First-principles data

1. Na2SrSnCl6 (R3), neutral chlorine vacancy defect (Vac_Cl) (site 1 of 2), cell size N_atoms = 30: r2SCAN+rVV10 calculated largest eigenvalue gap in the neighborhood of the Fermi level 2.233 eV, calculated energy separation between the highest filled and lowest empty states 1.232 eV
2. NbMoCo4 (P-3m1), (10-10) slab, d_slab = 8.1 Å: hybrid DFT (HSE06) (remark: doubtful: it includes the strain energy of another functional's geometry) surface energy γ 2.55 J m⁻²
3. D022 TaAl3 (I4/mmm), Li substituting for Ta, 1 in 9: DFT (PBEsol) substitution energy E_sub 1.19 eV
4. In2Al2PAs3 (Cmm2): HSE12 calculated band gap Eg 2.01 eV